First-principles data

Calculations on KBeB3O6 [R3] with DFT-HSE06 yield a calculated lowest direct bandgap of 7.26 eV.
Experimentally, In2S3 (β, I41/amd) has a smallest direct gap of 2.03 eV (300 K, optical). Calculations on In2S3 [R3m] with rev-vdW-DF2 yield a calculated lowest direct bandgap of 1.08 eV.
Calculations on KBi(IO3)4 [Cc] with DFT-HSE06 yield a calculated lowest direct bandgap of 4.47 eV.
Calculations on Sn3SeS2 [P3_1] with DFT-HSE06 yield a calculated lowest direct bandgap of 0.37 eV and a calculated fundamental gap including spin–orbit effects of 0.32 eV.
Calculations on Ca2LuAsO6 [R-3] with DFT-r2SCAN yield a calculated lowest direct bandgap of 4.76 eV.
Calculations on Zr3Rh2IrBi3 [P3m1] with DFT-HSE06 yield a calculated lowest direct bandgap of 1.44 eV.
With DFT-HSE06, we obtain for Pb2CdO2I2 [C2/m] a calculated lowest direct bandgap of 3.23 eV.
With DFT-HSE06, we obtain for BiBrF2 [P2_1/m] a calculated lowest direct bandgap of 3.17 eV.
With DFT-HSE06, we obtain for Cs2PdI6 [Fm-3m] a calculated lowest direct bandgap of 0.57 eV.
With DFT-r2SCAN, we obtain for GaSi2As [I-42d] a calculated lowest direct bandgap of 0.88 eV.
Calculations on PrAlO3 [Pm-3m] with DFT-HSE06 (remark: 4f levels left out) yield a calculated lowest direct bandgap of 4.76 eV.
With DFT-HSE06, we obtain for SrLaAlO4 [I4mm] a calculated lowest direct bandgap of 4.77 eV.